Calculated properties

amorphous InGaZnO4, H atom (of a hydroxyl; nearest O at 0.979 and 2.11 Å; its O has Zn at 2.00 Å (which has 4 O), Zn at 2.15 Å (4 O), In at 2.18 Å (6 O)) at interstitial H (charge +1; as a hydroxyl; nearest metals Zn at 2.5 Å, Zn at 2.5 Å, In at 2.6 Å, Zn at 2.7 Å and Ga at 3.1 Å) by LAK on r²SCAN geometries (remark: such values missed their lab check, which had only other elements; a learned potential made the glass; includes a lasting rearrangement of the glass) => NQCC C_Q for ²H 0.256 MHz, EFG tensor asymmetry 0.07